{"formula": "BaAg8Se6", "sg": "R-3", "xc": "HSE", "theoretical VBM–CBM gap [eV]": 0.0}
{"formula": "RbTl2VBr6", "sg": "R-3", "xc": "HSE", "theoretical VBM–CBM gap [eV]": 2.5}
{"formula": "rubidium calcium tribromide", "sg": "Pnma", "xc": "HSE", "theoretical VBM–CBM gap [eV]": 6.0}
{"formula": "Cs2CaCdP2", "sg": "P-4m2", "xc": "r²SCAN+rVV10", "theoretical VBM–CBM gap [eV]": 1.4}
{"formula": "TlBiCr2O8", "sg": "P-3", "xc": "HSE", "theoretical VBM–CBM gap [eV]": 3.1}
{"formula": "CsNa2BiCl6", "sg": "R3", "xc": "HSE", "theoretical VBM–CBM gap [eV]": 5.0}
{"formula": "TlAgSe", "sg": "Pnma", "xc": "HSE", "theoretical VBM–CBM gap [eV]": 1.1}
{"formula": "CsK6O2", "sg": "P-31m", "xc": "r²SCAN+rVV10", "theoretical VBM–CBM gap [eV]": 0.0}
{"formula": "K4NaCuO2Se", "sg": "P4/mmm", "xc": "r²SCAN+rVV10", "theoretical VBM–CBM gap [eV]": 1.4}
{"formula": "K2CuHCl6", "sg": "P21/c", "xc": "HSE", "theoretical VBM–CBM gap [eV]": 2.0}
{"formula": "KInCr2O8", "sg": "R-3", "xc": "HSE", "theoretical VBM–CBM gap [eV]": 4.1}
{"formula": "CsCO", "sg": "I4/mmm", "xc": "HSE", "theoretical VBM–CBM gap [eV]": 3.7}
{"formula": "Li3Ba2GaBi4", "sg": "P-4m2", "xc": "r²SCAN+rVV10", "theoretical VBM–CBM gap [eV]": 0.0}
{"formula": "AgZnBi", "sg": "C2/m", "xc": "HSE", "theoretical VBM–CBM gap [eV]": 0.0}
{"formula": "C20H22N8Pd", "sg": "P-1", "xc": "HSE", "theoretical VBM–CBM gap [eV]": 3.1}
{"formula": "MgIr3P2", "sg": "C2/m", "xc": "r²SCAN", "theoretical VBM–CBM gap [eV]": 0.0}